DFT results

Crystal & Space group & System & Theory & Remark & Result \\
\hline
Te2SeSO8 & Cm & - & DFT (r2SCAN) & doubtful: two programs disagree under PBEsol & c 4.467 Å \\
In6Ir & P4/mmm & biaxially strained by -1% in the (001) plane & PET-OMAD-S (machine-learned potential) & - & lowest optical-branch frequency at the BZ center (negative for an imaginary mode) 34.16 cm⁻¹ \\
CaBi2TiO6 & R3 & - & MS1 & - & E_form -2.18 eV per atom \\
Pt5S3Se5Te2 & P3m1 & at 2 GPa & optB88-vdW & - & N(E) within ~0.4 eV of E_F 0.292 states/eV per atom \\
AlIn5N3P3 & P3m1 & - & WC & - & E_form -0.15 eV per atom \\
ZnCdMg4O6 & P-3m1 & -2.4% [0001] uniaxial strain, lateral dimensions fixed & PET-OMat-S (machine-learned potential) & - & strain energy 5.466 meV atom⁻¹; σ_uniaxial (tensile > 0) -7.178 GPa \\
HfSiC2 & P3m1 & uniaxial strain ε = +1% along [0001] & PBEsol on HSE06 bands + SOC & - & longitudinal electron mobility (parallel to stress, 300 K) 132.7 cm² V⁻¹ s⁻¹; μ_p at 300 K (isotropic average) 59.34 cm² V⁻¹ s⁻¹; hole mobility along the stress direction at 300 K 35.56 cm² V⁻¹ s⁻¹; μ_p (⊥ stress, avg., 300 K) 71.23 cm² V⁻¹ s⁻¹ \\
CdAu2SiTe4 & I-42m & - & sX-LDA & - & volume per atom 30.0 Å³/atom \\
HfTi3C2As2 & P3m1 & - & DFT-PBEsol & without LO-TO splitting & highest phonon wavenumber at q = 0 (without LO–TO splitting) 595 cm⁻¹ \\
PtPdS4Cl4 & P-1 & - & rev-vdW-DF2 & - & E_form -0.54 eV per atom \\
ordered Sn0.5Si0.5O2 & Pnc2 & - & SevenNet-0+D3(BJ) (machine-learned potential) & - & lowest optical-branch frequency at the BZ center (negative for an imaginary mode) 92.25 cm⁻¹ \\
K2ScSbTe3S & Pm & +1.2% uniaxial strain along [001] & DFT-PBEsol & - & strain energy 0.564 meV atom⁻¹; σ_uniaxial (tensile > 0) 0.486 GPa \\
ordered Mg0.25Hg0.75S & P3m1 & shear strain of +6.75% between the [1-100] and [0001] directions & DFT-PBEsol & - & strain energy 4.749 meV atom⁻¹; shear component of the stress tensor 0.919 GPa \\
SnPb3S4 & R-3m & biaxially strained by +2.4% in the (0001) plane & DFT (r2SCAN) & doubtful: the gap is so narrow that the bands may be crossed or inverted & calculated smallest direct gap 0.425 eV \\
AlHg2AgS4 & I-42m & - & hybrid DFT (HSE06) & without LO-TO splitting & highest phonon wavenumber at q = 0 (without LO–TO splitting) 423 cm⁻¹ \\
Sn2BaTe3 & P-3m1 & - & DFT-PBEsol & - & hole effective mass (harmonic mean over directions) 0.176 m_0; Hill-averaged shear modulus G_H 23.23 GPa; Young's modulus (Voigt–Reuss–Hill average) 58.64 GPa; single-crystal elastic constant C11 68.49 GPa; single-crystal elastic constant C12 17.80 GPa \\